DFT results

Q: What does r2SCAN+rVV10 give for a surface Si atom (bonded to 3 O, and to C of the adsorbate; 1.2 Å below the adsorbate-free surface's top heavy atom) beside reacted InMe3 (split into C2H6In (on O) and CH3 (on Si)) on amorphous SiO2 with 4.1 Si-CH3 groups/nm² (coverage 0.69 per nm²) (remark: one small patch, and a learned potential made the glass; other products may be lower)?
A: The shortest Si-O bond distance is 1.61 Å, the maximum bond distance r_max(Si–O) is 1.62 Å and the interatomic distance of the Si-C bond (substrate to adsorbate) is 1.84 Å.

Task: estimate the DD-r2SCAN + one-dimensional multiphonon theory with HSE06 coupling result for an Au dopant on an In site (Au_In) in InP (indium phosphide) (net spin 1 μB at charge -1 and 0 μB at charge -2) (remark: other routes probably dominate; such values missed their lab check badly, and real capture can be far faster).
Answer: σ_n(T = 300 K) for direct multiphonon capture of an electron at a defect of charge -1 5.1e-21 cm²

Task: estimate the r²SCAN result for an In atom (bonded to 6 O; 2.75 Å from the defect) at an O vacancy holding two H (charge +2; as one H on metal and a hydroxyl; the missing O was bonded to 3 In; nearest metals In at 2.0 Å, In at 2.2 Å, In at 2.2 Å, Ga at 3.0 Å and Zn at 3.1 Å) in amorphous In-Ga-Zn oxide (In:Ga:Zn = 4:2:3) (remark: such values missed their lab check, which had only other elements; a learned potential made the glass; the sign means little, as η is near 1).
Answer: ¹¹⁵In quadrupolar coupling constant C_Q 201 MHz and quadrupolar asymmetry 0.93

Task: estimate the r2SCAN on r2SCAN+rVV10 geometries result for an O atom (bonded to C, and to Si of the surface; O-C 1.20 Å, O-surface Si 1.95 Å) of intact adsorbed Mo(CO)6 on Si(100)-p(2×2) (clean, buckled dimers) (coverage 0.85 per nm²) (remark: at best metastable, as a reacted form is lower; less sure, as electrons probably drifted into a level that the hole pulls down).
Answer: final-state partial charge on O from Bader analysis, including the charge of the core hole -0.84 e and extra electrons in the adsorbate's Bader volumes with the core hole relative to the ground state (overestimate of charge transfer) 0.22

Q: What does transition-state theory on HSE06-D3(BJ)//r2SCAN+rVV10 give for the reaction [C11H19O2]* + Mo(CO)6 → [C11H19O2]Mo(CO)5* + CO at a full inhibitor layer of 2,2,6,6-tetramethyl-3,5-heptanedione (enol) (bound by Hthd + NH2* → C11H19O2* + NH3; 1.7 per nm²) on a-Si3N4 surface bearing 4.3 NH2 groups and 4.3 NH groups per nm² (1.16 nm² cell, gas at 10 Pa) (remark: not checked against measurements; its edge-sharing tetrahedra may be unusually reactive; one patch of a glass that a learned potential made; the slab has a lower form; with estimated vibrations)?
A: The Arrhenius activation energy referenced to the adsorbed state at 250 °C is 2.04 eV, the log k (base 10, k in s⁻¹) for the surface reaction from the adsorbed state at 250 °C is -7.4, the log10 of the backward rate constant (s⁻¹) at 250 °C is 8.6 and the log10 of the reactive sticking coefficient at 250 °C is -20.6.

Q: What does HSE06 on r2SCAN geometries give for an In atom (neighbours O at 2.14, 2.17, 2.17, 2.23, 2.30 and 2.35 Å; nearest metal Zn at 3.06 Å; 4.6 Å from the defect) at an O vacancy (charge +1; the missing O was bonded to 1 In and 3 Zn; nearest metals Zn at 1.9 Å, Zn at 1.9 Å, Zn at 2.5 Å, In at 2.6 Å and In at 3.3 Å) in amorphous indium zinc oxide with an atomic In:Zn ratio of 1:3 (remark: a learned potential made the glass; it may ionize in a larger cell; this form is never the stable one in HSE06)?
A: The s-orbital spin population in the atom's PAW sphere is 0.003 electrons, the p-electron spin moment of the atom within its PAW sphere is 0.000 electrons and the d-orbital spin population in the atom's PAW sphere is 0.000 electrons.

Task: estimate the r2SCAN+rVV10 result for the reaction La(C2H5)* + F* + Zn(C2H5)2(g) → La(C2H5)2* + ZnF(C2H5)(g) at a top La atom (originally bonded to 9 F) on LaF3(0001) facet (1.33 nm² cell) (remark: not checked against measurements; a state may be metastable).
Answer: ligand uptake energy (negative = exothermic) 1.78 eV

Task: estimate the optB88-vdW//r2SCAN+rVV10 result for an inhibitor layer of butanethiol (bound by BuSH + OH* → C4H9S* + H2O) on w-CoO(0001) with a bridging OH density of 5.7 × 10¹⁴ cm⁻² (Co native oxide model) (1.40 nm² cell) (remark: r2SCAN+rVV10 missed its lab check on layers' densities and losses; this method nearly closes the oxide's gap).
Answer: reaction energy per added molecule from 0 to 0.7 per nm² -1.01 eV, reaction energy per added molecule from 0.7 to 1.4 per nm² -1.02 eV, reaction energy per added molecule from 1.4 to 2.1 per nm² -1.06 eV, reaction energy per added molecule from 2.1 to 2.8 per nm² -1.03 eV, reaction energy per added molecule from 2.8 to 3.6 per nm² -0.50 eV and reaction energy per added molecule from 3.6 to 4.3 per nm² -1.11 eV

Q: What does RPBE//r2SCAN+rVV10 give for the reaction SiH4(g) + H* → SiH3* + H2(g) (exchange with a surface group; the molecule's Si atom gives one of its own H atoms to the leaving group, and takes the surface's) at a surface Si atom on hydrogen-covered silicon (001)-2×1 surface with a single subsurface phosphorus atom immediately under the reacting site (2.36 nm² cell) (remark: not checked against measurements)?
A: The reactant adsorption energy (negative if bound) is 0.18 eV, the net reaction energy including product desorption, from separated reactants to separated products is 0.07 eV, the E(adsorbed products) − E(separated reactants), before desorption is 0.08 eV and the desorption energy of the volatile product is 0.00 eV.

Task: estimate the r²SCAN result for KHg2 (Imma) (r2SCAN structure, axes a < b < c).
Answer: specific Sharvin conductance, (111) plane 0.416 ×10¹⁵ S/m²

Task: estimate the RPBE//rev-vdW-DF2 result for HCO on Mo(321) (remark: the same calculation in rev-vdW-DF2 missed its lab check).
Answer: formation energy taking CH4(g), H2O(g) and H2(g) as reference states 0.89 eV

Q: What does PBEsol give for Ca-site-substituted CaTiO3 in the perovskite structure (1 Mg per 8 f.u.) (stress-free, space group Pm, pseudocubic axes a ≤ b ≤ c) (remark: not checked against measurements)?
A: The length of lattice vector a is 3.782 Å, the cell parameter along the b axis is 3.787 Å, the lattice constant c is 3.807 Å, the volume per formula unit is 54.51 Å³, the mean interoctahedral B–X–B bond angle is 151.4 ° and the max(abs(α − 90°), abs(β − 90°), abs(γ − 90°)) is 1.2 °.

Task: estimate the PBEsol ΔSCF on r2SCAN+rVV10 geometries result for a C atom (bonded to 3 H and In; one of 3 alike) of intact adsorbed InMe3 on hydroxylated α-Al2O3(0001) surface with 15.3 bridging OH groups per nm² (coverage 0.73 per nm²) (remark: not checked against measurements).
Answer: C 1s core-level shift (CLS) referenced to C with 3 H and one In as bonded neighbors in the free TMIn molecule -1.44 eV

Task: estimate the optB88-vdW//rev-vdW-DF2 result for Mo adlayer on the Si-terminated Mo3Si(110) surface (1.35 nm² cell) (remark: not checked against measurements; lies above a mixture of thinner and denser layers in rev-vdW-DF2).
Answer: adlayer formation energy per adsorbate at 14.8/nm², with bulk Mo as the reference state 0.49 eV

Q: What does HSE06+rVV10 on r2SCAN+rVV10 geometries give for isolated cobalt atom on a free-standing hexagonal BN monolayer with a single nitrogen vacancy (remark: not checked against measurements; leaving the opening costs more)?
A: The energy barrier for penetration through the sheet from above, measured from the landing site is 3.35 eV and the permeation barrier through the sheet from the lower side, relative to the adsorption site where the atom lands is 3.36 eV.

Task: estimate the rev-vdW-DF2 result for the reaction AlCl2I* → AlClI* + Cl* on Al-terminated γ-TiAl(110) (remark: this method missed its lab check).
Answer: activation energy from the adsorbed reactant 0.18 eV and transition-state energy relative to the gas-phase reactant -1.94 eV

Task: estimate the RPBE ΔSCF on r2SCAN+rVV10 geometries result for a C atom (bonded to 3 H and Si; one of 3 alike) of intact adsorbed SiHMe3 on pristine copper (111) substrate (coverage 1.14 per nm²) (remark: its lab check passed, but had no case like this; the hole is probably overscreened in this small cell).
Answer: BE(C 1s) relative to the Fermi edge with single-line experimental calibration 284.70 eV

Task: estimate the ωB97M-V//PBE0-D3(BJ) result for the gas-phase reaction Zr(MeCp)2Me(OMe) + NH3 → Zr(MeCp)2(NH2)(OMe) + CH4 (remark: not checked against measurements).
Answer: reaction enthalpy at 298 K -88.1 kJ/mol, ΔG_r at 298 K and 1 bar -85 kJ/mol, ΔG_r at 500 K and 1 bar -83 kJ/mol and ΔG_r at 700 K and 1 bar -81 kJ/mol

Task: estimate the r²SCAN result for wurtzite AlN with Ca on 16.7% of the cation sites and Zr on 16.7% of the cation sites ((0001) film at -3% biaxial strain, one quasi-random Al32Ca8Zr8N48 cell, single domain) (remark: not checked against measurements).
Answer: piezoelectric stress coefficient e33 1.01 C/m2, piezoelectric stress coefficient e31 -0.89 C/m2, piezoelectric stress coefficient e15 -0.60 C/m2 and substrate-clamped piezoelectric coefficient (e31,f) -1.33 C/m2

Q: What does rev-vdW-DF2 on r2SCAN+rVV10 geometries give for one NH3 molecule in organosilicate glass (SiCOH) with CH2 as a quarter of its bridges (modelled as Si32C16O48H32) (at one cell's bottleneck, centred 0.84 Å from the nearest atom of the undisturbed glass, closest contact H to H 1.97 Å) (remark: not checked against measurements; the glass is a bond-switching model; what the saddle joins is unconfirmed; a lower path may be missing; the top is approximate, as no saddle converged)?
A: The E_a for permeation (highest transition state on the easiest route through the glass vs. the free gas) is 0.77 eV and the E_TS − E_min for diffusion (TS: highest point of the easiest path through the glass, min: lowest-energy site) is 1.25 eV.

Q: What does ωB97M-V//ωB97X-D3(BJ) give for dissociative electron attachment to gas-phase IrF4 yielding F⁻ and IrF3 (remark: not checked against measurements)?
A: The reaction threshold energy from thermochemistry at 0 K is 0.43 eV.

Task: estimate the PBEsol result for lutetium-doped Hf0.5Zr0.5O2, monoclinic P21/c polymorph, 6.25% cation-site substitution, 1.56% of O sites vacant as compensation (clamped to the polar phase's (001) plane at 0% biaxial strain, in its own lowest orientation, one quasi-random Hf15Zr15Lu2O63 cell) (remark: not checked against measurements).
Answer: mean static dielectric constant at fixed strain 19.1, static permittivity normal to the film at fixed strain, with its long axis along the film's normal and its twofold axis in the film's plane 16.1, ε_∞ (mean) 5.08, lowest principal static dielectric constant at constant strain 15.9, ε_2^S (static, ε_1^S ≤ ε_2^S ≤ ε_3^S, principal values) 20.5 and largest principal static ε_r at constant strain 20.9

Task: estimate the B2GP-PLYP-D3(BJ)//ωB97X-D3(BJ) result for dissociative electron attachment to gas-phase VOF3 yielding O⁻ and VF3 (remark: not checked against measurements).
Answer: reaction threshold energy from thermochemistry at 0 K 4.87 eV

Task: estimate the ωB97M-V/SMD//B3LYP-D4 result for Si–C bond cleavage in the SiC or SiCO cluster model Si(OH)3-CH2SiH3 by HF in aqueous solution (4 further explicit waters, etchant at 1 mol/L, dissociative path) (remark: this method missed its lab check; the change with temperature is unreliable).
Answer: Gibbs free energy of activation ΔG‡ at 80 °C for the greatest climb from the reactants or any previously reached minimum 170.4 kJ/mol and common logarithm of the transition-state theory (TST) rate per bond per second in 1 molar etchant at 80 °C -12.3

Q: What does scalar-relativistic r2SCAN give for the Ne + Mg system (two neutral atoms in free space) (lowest electronic state found, relative to the separate atoms) (remark: not checked against measurements)?
A: The E_int at R = 2.4 Å is 0.319 eV, the E_int at R = 2.6 Å is 0.207 eV, the E_int at R = 2.8 Å is 0.129 eV, the E_int at R = 3 Å is 0.076 eV and the E_int at R = 3.25 Å is 0.036 eV.

Q: What does LDA on r2SCAN+rVV10 geometries give for a VN(001)/P4mm-PbTiO3(001)/VN(001) capacitor under short-circuit boundary conditions (17 cation planes thick, ending in PbO, rock-salt VN strained to fit the film, abrupt single-domain model) (remark: the same calculation in r2SCAN+rVV10 missed its lab check; the electrode is strained by up to 5.3%; carriers spilled into the film in r2SCAN+rVV10, so barriers and fields reflect a pinned band edge, not the interface; includes any change in the interface's bonding)?
A: The change in electron barrier height on polarisation reversal (pointing away from the electrode minus towards it) is -0.06 eV.

Q: What does LAK on r2SCAN geometries give for an O atom (bonded to 1 In and 2 Ga; 3.09 Å from the defect) at an O vacancy (charge +2; the missing O was bonded to 1 In and 2 Ga; nearest metals Ga at 2.0 Å, In at 2.4 Å, Ga at 2.6 Å, Zn at 2.6 Å and In at 3.2 Å) in amorphous In-Ga-Zn oxide (In:Ga:Zn = 1:2:1) (remark: such values missed their lab check; a learned potential made the glass; includes a lasting rearrangement of the glass)?
A: The nuclear quadrupole coupling constant C_Q of ¹⁷O is 4.28 MHz.

Task: estimate the r²SCAN result for interstitial hydrogen in amorphous InGaZnO4 (charge +1, as a hydroxyl whose O is bonded to Zn at 1.94 Å, In at 2.14 Å, Zn at 2.14 Å, with the next O 1.79 Å from H) (remark: a learned potential made the glass; this method's wavenumbers just missed their lab check).
Answer: harmonic O–H bond-stretching wavenumber 3304 1/cm, O–H bond length 0.986 Å and net Bader charge of H 0.61 e

Task: estimate the HSE06+rVV10 on r2SCAN+rVV10 geometries result for single Au atom on freestanding monolayer 1H-MoSe2 with one Mo and three adjacent Se atoms removed from the upper face (remark: not checked against measurements; a trap on the path costs more to leave; from below, a trap on the path costs more to leave; leaving the opening costs more; this method shows no barrier at that structure).
Answer: permeation barrier through the sheet from the lower side, relative to the adsorption site where the atom lands -0.03 eV

Q: What does HSE06 ΔSCF give for a Ga atom (bonded to 4 N at 1.94 to 1.95 Å; 5.9 Å into the GaN from the interface at the Ga face (0001) of GaN) in a stack of Si3N4 on the polar planes of GaN (remark: atoms' shifts narrowly missed their lab check; one small model of the interface)?
A: The ΔBE(Ga 2p) vs. the GaN interior mean is -0.01 eV.

Q: What does r²SCAN give for an O atom (bonded to 2 In, 1 Ga and 1 Zn; to 1 In, 1 Ga and 1 Zn without the defect; 3.12 Å from the defect) at an O vacancy holding one H (charge -1; as H on metal; the missing O was bonded to 2 Ga and 1 Zn; nearest metals Zn at 1.7 Å, Ga at 1.8 Å, Ga at 2.6 Å, Zn at 2.9 Å and In at 3.2 Å) in amorphous 2:1:2 indium-gallium-zinc oxide (remark: such values missed their lab check; a learned potential made the glass; it may ionize in a larger cell; metals trap two of the electrons, and in HSE06 such forms are almost never as stable as charge +1; includes a lasting rearrangement of the glass)?
A: The nuclear quadrupole coupling constant C_Q of ¹⁷O is -2.67 MHz and the quadrupolar asymmetry is 0.81.

Q: What does transition-state theory on rev-vdW-DF2//r2SCAN+rVV10 give for H2O adsorbed on a full inhibitor layer of hexamethyldisilazane (bound by SiMe3(NHSiMe3) → Si2C6H18N* + ½ H2; 1.9 per nm²) on clean (0001) surface of ruthenium (1.57 nm² cell, gas at 10 Pa) (remark: r2SCAN+rVV10 missed its lab check on layers' densities and losses)?
A: The common logarithm of the fraction of sites occupied by the intact molecule at equilibrium at 250 °C, disregarding reactions is -8.5.